First-principles data

uncovered (111) face of platinum, surface Pt atom (bonded to H and 9 Pt; level with the adsorbate-free surface's top heavy atom; one of 4 alike) beside the adsorbed product of the step H2 → H* + H* (H2 dissociates at a bond to H), coverage 0.94 × 10¹⁴ cm⁻² by r2SCAN on r2SCAN+rVV10 geometries (remark: the program warned about the relaxation's electronic state; the product may have lower forms) → Q_Bader of Pt (ground state) -0.03 e, Bader charge on Pt in the core-hole state, including the charge of the hole 0.03 e